Q: What does LDA give for an Au_Ni center (16-fold site) in NbNi5 (F-43m, #216) (20% Au)?
A: The electronic density of states near the Fermi level (within about 0.4 eV) is 0.714 states/eV per atom.